{"compound": "Mo(110) (clean surface)", "system": "Mo(CO)6 adsorbed on a full inhibitor layer of trimethoxy(propyl)silane (bound by Si(nPr)(OMe)3 → SiC5H13O2* + CH2O* + ½ H2; 2.0 per nm²), less one molecule per cell,, slab cell with a surface area of 1.54 nm²", "method": "r2SCAN+rVV10", "remark": "the adsorbed molecule has taken so much charge that it has all but reacted; the inhibitors move aside, over an unknown barrier", "shortest C–Mo distance between the molecule and the surface (C in the molecule, Mo in the surface) [Å]": 2.11, "z-position of the precursor Mo relative to the top heavy atom of the undisturbed layer [Å]": -2.8, "total Bader charge of the adsorbed molecule [e]": -3.62}